When Ni2Si (space group Pnma) (Co2Si-type structure, axes b < a < c, in shear on (101) along [010], other stresses relaxed) is calculated with r2SCAN meta-GGA, the distance between the Ni-Si neighbours that the load stretches most (at 17.5% shear strain) is 3.046 Å, the distance between the Ni-Si neighbours that the load stretches most (at 19.2% shear strain) is 3.112 Å and the distance between the Ni-Si neighbours that the load stretches most (at 21% shear strain) is 3.176 Å.